GGA-PBEsol run on β-Sb2O3, (001) surface, 10.8 Å film finished: surface energy γ = 0.80 J/m²
SevenNet-l3i5 (machine-learned potential) run on K2HgO2 in I4/mmm, (100) surface, 7.8 Å film finished: surface energy γ = 0.29 J/m²